First-principles data

At the r2SCAN meta-GGA level, the Fe–H complex ($\mathrm{Fe_{i}}$–$\mathrm{H_{i}}$) in silicon-I (charge +2, Cs symmetry, atom: the defect's H, with 2 Si as neighbours) (remark: further local modes may be missing) shows a largest eigenvalue of the on-site force-constant matrix (all other atoms held fixed) of 14.9 eV/Å², a self-force constant along the middle principal axis with the rest of the lattice frozen of 0.78 eV/Å², a minimum principal value of the onsite force-constant tensor Φ$_{ii}$ (all other atoms clamped) of 0.43 eV/Å² and a ΔZPE (H − D, harmonic approximation) of 50 meV.
According to ωB97M-V//ωB97X-D3(BJ), gaseous Cu(OAc) (name: (acetato)copper) has a ΔE for cation relaxation from the neutral equilibrium structure of -0.41 eV and a ΔE for anion relaxation from the neutral geometry to a rearranged structure of -0.26 eV.
At the ωB97M-V//ωB97X-D3(BJ) level, the gas-phase dissociative ionization e⁻ + In(CF3) → In + CF3⁺ + 2 e⁻ (remark: not checked against measurements) shows a thermodynamic threshold energy at 0 K of 11.42 eV.
According to HISS, V_O near the HfO$_2$/Si(001) interface (6.6 Å into amorphous HfO$_2$ from interface 2, the lower (001) face of Si against HfO$_2$, site bonded to 3 Hf) (remark: one site in one model; shallow levels aren't counted; a lower structure may be missing) has an equilibrium charge state for any Fermi level position in the Si gap of 2 e.
At the r2SCAN+rVV10 on rev-vdW-DF2 geometries level, an ordered monolayer of the carboxylic acid C5H10O2 (R-COOH → RCOO* + H*, R = butyl, H* on a surface anion) on bare α-Al2O3(0001) (3.41 molecules per nm², 2 per cell) (remark: not checked against measurements; a surface atom has sunk, which raises the work function, and another form may be as low) shows a SAM formation energy per molecule vs the unfunctionalized surface and gas-phase precursor (negative if exothermic) of -2.64 eV.
According to r2SCAN meta-GGA, La,Nb-codoped polar orthorhombic ZrO$_2$ (Pca2₁) with 6.25% La and 6.25% Nb on the cation sites (zero pressure, one Zr$_{28}$La$_2$Nb$_2$O$_{64}$ SQS) (remark: not checked against measurements) has a B$_H$ of 186 GPa and an isotropic aggregate shear modulus, (G$_V$ + G$_R$)/2 of 96 GPa.
According to r2SCAN ΔSCF on r2SCAN+rVV10 geometries, a Cl atom (in ClMoO2; bonded to Mo, and to Co of the surface) of reacted MoO2Cl2 (split into ClMoO2 (on Co) and Cl (on Co)) on adsorbate-free Co (0001) facet (coverage 1.19 × 10¹⁴ cm⁻²) (remark: its lab check passed, but had no case like this; other products may be lower) has a binding energy of the Cl 2p3/2 photoemission line (zero at the Fermi level, calibrated using one measured line) of 198.74 eV.
At the ωB97X-D3(BJ) level, gaseous ZrCl(OH)⁻ (doublet, anion of: chloro(hydroxo)zirconium) shows a net atomic charge of zirconium in the Hirshfeld scheme of -0.29 e, a net atomic charge of chlorine in the Hirshfeld scheme of -0.41 e, a charge on the hydroxy group from Hirshfeld population analysis of -0.30 e, a Hirshfeld spin density on Zr of 0.99, a Hirshfeld spin density on Cl of 0.01 and an OH ligand Hirshfeld spin population of 0.00.
At the ωB97M-V//ωB97X-D3(BJ) level, gas-phase negative ion formation via e⁻ + RuS$_3$ → RuS$_2$⁻ + S (remark: not checked against measurements; unsure, as CCSD(T) disagrees; the double hybrid and the other functionals disagree; a ground state's spin is unsure) shows a thermodynamic threshold energy at 0 K of 0.97 eV.
At the RPBE level, diffusion of O atoms along the Σ5 (210) symmetric tilt grain boundary ([001] tilt axis) in bcc Mo (remark: the same calculation in r2SCAN missed its lab check) shows a diffusion barrier of interstitial O along [001] of 0.73 eV and a diffusion barrier of interstitial O along [1-20] of 1.59 eV.
At the ωB97M-V//ωB97X-D3(BJ) level, the gas-phase abstraction Ru(cymene)(tmm) + OH → Ru(cyclo[C(CH(CH2)(CH3))CHCHC(CH3)CHCH])(tmm) + H2O (cymene: p-cymene, tmm: trimethylenemethane) (remark: this method missed its lab check on transition metals' reaction enthalpies) shows a ΔH$_r$(T = 298 K) of -66.3 kJ mol⁻¹, a Gibbs free energy of reaction at 100 °C and 1 bar of -71.2 kJ mol⁻¹, a Gibbs free energy of reaction at 200 °C and 1 bar of -72.7 kJ mol⁻¹, a Gibbs free energy of reaction at 300 °C and 1 bar of -74.4 kJ mol⁻¹ and a Gibbs free energy of reaction at 400 °C and 1 bar of -76.1 kJ mol⁻¹.
According to PBEsol on HSE06 geometries, the B–vacancy complex ($\mathrm{B_{Si}}$–$\mathrm{Va_{Si}}$) in zincblende Si$_{0.5}$Ge$_{0.5}$ (F-43m, #216) (an ordered alloy, charge 0, spin 1/2, about Cs symmetry, nucleus: Si with 4 Ge at 2.40 to 2.41 Å, 6.11 Å from the atom with the most spin, mean of 2 alike) (remark: the isotropic part lacks core polarization) has a Fermi-contact hyperfine coupling a for silicon-29 of -12.1 MHz and an anisotropic ²⁹Si hyperfine constant b (A∥ = a + 2b) of -2.16 MHz.
According to PBE0-D3(BJ)//ωB97X-D3(BJ), the gas-phase dissociation SnH2(thf) → SnH(thf) + H (thf: tetrahydrofuran) (remark: not checked against measurements) has a D_0 of 2.65 eV.
At the rev-vdW-DF2 level, CH$_3$OH(ads) on Rh(111) (remark: this method missed its lab check) shows an adsorption energy E$_{ads}$ (negative = bound) of -0.66 eV and a formation energy taking CH$_4$(g), H$_2$O(g) and H$_2$(g) as reference states of 0.52 eV.
At the r2SCAN+rVV10 level, a free-standing (100) slab of tetragonal (P42/nmc) Hf$_{0.5}$Zr$_{0.5}$O$_2$ with 8 cation layers (indices in the a, b, c = 3.6, 3.6, 5.2 Å setting, Hf/Zr alternating plane by plane, after adsorption of 4 H$_2$O per side per 37 Å² cell) (remark: not checked against measurements) shows a separation of cation layers 1 and 2 (layer 1 outermost, mean of the two faces) of 1.599 Å, a separation of cation layers 2 and 3 (layer 1 outermost, mean of the two faces) of 1.925 Å, a separation of cation layers 3 and 4 (layer 1 outermost, mean of the two faces) of 1.697 Å and a separation of cation layers 4 and 5 (layer 1 outermost, mean of the two faces) of 1.882 Å.
According to ωB97M-V/SMD//B3LYP-D4, the aqueous cleavage of the Si-N bond of Si(OH)3-NHSiH3 (a cluster model of silicon nitride) by NH2O⁻ (3 further explicit waters, etchant at 1 mol/L, associative path) (remark: this method missed its lab check) has an electronic energy ΔE of the prereaction complex referenced to the free reactants of -89.6 kJ mol⁻¹, a ΔE‡_el (separated reactants → TS1, Si-O bond formation) of -51.9 kJ mol⁻¹, a first-intermediate (adduct) electronic energy relative to the free reactants of -82.0 kJ mol⁻¹, an electronic energy of the hydrogen-transfer transition state (TS2) referenced to the infinitely separated reactants of -37.5 kJ mol⁻¹, an electronic energy ΔE of intermediate 2 (adduct) referenced to the free reactants of -44.2 kJ mol⁻¹ and an electronic energy change from the separated reactants to the third transition state, in which the Si–N bond is cleaved and H is transferred of -42.3 kJ mol⁻¹.